Simulation summary

## ThBa2Li2S5 in #12
DFT-PBEsol results
formation energy per atom: -1.9 eV per atom

## ZnNi2Y3 in #123
MS0 results
remark: doubtful: it includes the strain energy of another functional's geometry
formation energy per atom: -0.3 eV per atom

## NbTaSc2O8 in #71
WC results
remark: doubtful: it includes the strain energy of another functional's geometry
formation energy per atom: -3.2 eV per atom

## W9VNbTa in #44
PET-MAD-S 1.6 (machine-learned potential) results
formation energy per atom: -0.1 eV per atom

## Ca6PdAu5 in Cmmm
DFT-PBEsol results
formation energy per atom: -0.7 eV per atom

## WMoSi6C8 in #38
r²SCAN+rVV10 results
remark: doubtful: it includes the strain energy of another functional's geometry
formation energy per atom: 0.2 eV per atom

## Sn6SiO8 in #216
WC results
remark: doubtful: it includes the strain energy of another functional's geometry
formation energy per atom: -1.6 eV per atom

## Cu5Ag4 in #156
LAK results
formation energy per atom: 0.1 eV per atom

## RhRuHf2 in #225
r²SCAN+rVV10+SOC results
formation energy per atom: -0.9 eV per atom

## CdZnAs2O7 in #1
DFT-r2SCAN results
formation energy per atom: -1.5 eV per atom

## InMn5Ti3 in #44
WC results
remark: doubtful: it includes the strain energy of another functional's geometry
formation energy per atom: -0.1 eV per atom

## Hf4TiN4 in I4/m
TM results
remark: doubtful: it includes the strain energy of another functional's geometry
formation energy per atom: -1.7 eV per atom

## BiCaBS4 in #12, two-dimensional structure, 1 layer
r²SCAN+D3(BJ) results
formation energy per atom: -1.0 eV per atom

## AgMg2F5 in #63
PET-MAD-S 1.6 (machine-learned potential) results
formation energy per atom: -3.1 eV per atom

## CeH2P2O6 in #164
MACE-MPA-0+D3(BJ) (machine-learned potential) results
formation energy per atom: -2.3 eV per atom

## AlMo4Nb5 in #123
r²SCAN+SOC results
remark: doubtful: it includes the strain energy of another functional's geometry
formation energy per atom: -0.2 eV per atom

## Cu4MnSe4 in I-42m
TM results
remark: doubtful: it includes the strain energy of another functional's geometry
formation energy per atom: -0.1 eV per atom

## ZnNi4Sc5 in #123
DFT-PBEsol results
formation energy per atom: -0.5 eV per atom

## Ga2Pd4ScMg in #166
optPBE-vdW results
remark: doubtful: it includes the strain energy of another functional's geometry
formation energy per atom: -0.8 eV per atom

## Mo4VGeSi2 in #140
BLYP results
remark: doubtful: it includes the strain energy of another functional's geometry
formation energy per atom: -0.1 eV per atom

## In2Ag2Au3 in #2
PET-MAD-S 1.6 (machine-learned potential) results
formation energy per atom: -0.1 eV per atom

## ZnYMgCa in #216
r²SCAN+SOC results
formation energy per atom: -0.2 eV per atom

## NiInO3 in #62
r²SCAN+rVV10 results
formation energy per atom: -1.5 eV per atom

## SrAsP2 in #2
rVV10 results
remark: doubtful: it includes the strain energy of another functional's geometry
formation energy per atom: -0.6 eV per atom